| Compound | Space group | System | Theory | Result |
|---|---|---|---|---|
| ZrNF | P21/c | (001) surface, 5.3 Å film | DFT (PBEsol) | avg. NN distance rNN 2.006 Å; slab thickness between the outermost nuclei 4.649 Å; minimum atomic pair distance r_min 1.868 Å |
| (110) InP surface | - | 8.2 Å thick | DFT-LDA | avg. NN distance rNN 2.500 Å; slab thickness between the outermost nuclei 6.670 Å; minimum atomic pair distance r_min 2.489 Å |
| orthorhombic MgGeN2 | Pna21 | (100) surface, 5.5 Å film | DFT (PBEsol) | avg. NN distance rNN 1.827 Å; slab thickness between the outermost nuclei 3.753 Å; minimum atomic pair distance r_min 1.766 Å |
| Ta3Se5S | - | atomically thin sheet | DFT (PBE) | avg. NN distance rNN 2.552 Å; thickness d from the bottommost to the topmost atom 3.419 Å; lattice parameter a 5.970 Å; average bond length from S to its 3 closest atoms 2.471 Å; average bond length from Se to its 3 closest atoms 2.616 Å |
| (001) monoclinic WTiO4 surface | P2/c | 4.9 Å thick | DFT (PBE) | avg. NN distance rNN 1.880 Å; slab thickness between the outermost nuclei 4.374 Å; minimum atomic pair distance r_min 1.814 Å |
| YLuO3 | P63/mmc | (11-20) surface, 7.3 Å film | DFT (PBEsol) | avg. NN distance rNN 2.112 Å; slab thickness between the outermost nuclei 5.579 Å; minimum atomic pair distance r_min 2.018 Å |
| TiPtSe2Te2 | Cm | sheet, 3 layers | r2SCAN+D3(BJ) | avg. NN distance rNN 2.543 Å; thickness d from the bottommost to the topmost atom 15.77 Å; average interlayer spacing 6.221 Å |
| (10-10) hexagonal MoP surface | P63/mmc | 8.3 Å thick | DFT (PBEsol) | avg. NN distance rNN 2.375 Å; slab thickness between the outermost nuclei 7.448 Å; minimum atomic pair distance r_min 2.307 Å |
| (100) monoclinic AgCuAl surface | C2/m | 19.7 Å thick | DFT (PBEsol) | avg. NN distance rNN 2.627 Å; slab thickness between the outermost nuclei 17.82 Å; minimum atomic pair distance r_min 2.537 Å |
| Ta2TiC3 | P-3m1 | (10-10) surface, 8.1 Å film | DFT (PBEsol) | avg. NN distance rNN 2.051 Å; slab thickness between the outermost nuclei 6.819 Å; minimum atomic pair distance r_min 2.000 Å |
| (001) orthorhombic NiGe surface | - | 5.7 Å thick | DFT (PBEsol) | avg. NN distance rNN 2.316 Å; slab thickness between the outermost nuclei 4.455 Å; minimum atomic pair distance r_min 2.303 Å |
| NiCu | - | film, in (100) orientation,, ~8 Å thick ({111} of the parent cubic lattice), outermost Cu replaced by Fe | DFT (PBEsol) | avg. NN distance rNN 2.421 Å; thickness d from the bottommost to the topmost atom 6.135 Å; distance from a substituent to the closest unsubstituted atom of the slab 2.411 Å |
| (010) monoclinic BaAu2PbO4 surface | C2/m | 7.6 Å thick | DFT (PBE) | avg. NN distance rNN 2.090 Å; slab thickness between the outermost nuclei 5.962 Å; minimum atomic pair distance r_min 1.964 Å |
| (11-20) trigonal ScInAlN3 surface | P3m1 | 9.4 Å thick | DFT (PBEsol) | avg. NN distance rNN 2.057 Å; slab thickness between the outermost nuclei 8.061 Å; minimum atomic pair distance r_min 1.894 Å |
| (110) AlSb surface | - | 17.4 Å thick | DFT (PBEsol) | avg. NN distance rNN 2.663 Å; slab thickness between the outermost nuclei 15.82 Å; minimum atomic pair distance r_min 2.643 Å |
| MgCd2ZnTe4 | Cm | (010) surface, 6.9 Å film | DFT (PBE) | avg. NN distance rNN 2.727 Å; slab thickness between the outermost nuclei 5.091 Å; minimum atomic pair distance r_min 2.614 Å |